DFT results

* clean W(110), surface W atom (bonded to H and 10 W, and to C and Hf of the adsorbate; 0.1 Å above the adsorbate-free surface's top heavy atom) beside reacted HfCp2Cl2 (split into C10H9ClHf (on W), H (on W) and Cl (on W)), 0.88 nm⁻² coverage: r²SCAN on r²SCAN+rVV10 geometries (remark: other products may be lower) Bader charge of W (ground state) 0.25 e, Bader charge of W (with the core hole, counting its charge) -0.34 e
* 2H-Se2W (space group P63/mmc), selenium divacancy, 2H polytype, at the measured lattice, charge 0, atom: W with 4 Se at 2.53 to 2.54 Å and 2 W at 2.80 Å, 2.3 Å from the defect: r2SCAN (remark: the vacancy's electrons may be shared out unevenly) Bader charge of W (ground state) 0.75 e, change in the Bader charge of W (from the perfect crystal) -0.33 e